Computed values

According to SCAN, Pb3 Pt4 Y2 Zn1 in P-4m2, #115 (remark: doubtful: it includes the strain energy of another functional's geometry) has a ΔH$_f$ of -0.59 eV/atom.